When Zn substituting for B in boron nitride in F-43m, cubic (defect charge of -1) is calculated with r2SCAN (remark: such values missed their lab check, which had only other elements), the initial-state B 1s core-level shift (CLS) in binding energy vs. pristine bulk, mean over 12 atoms 2.6 Å from the defect centre is -0.76 eV.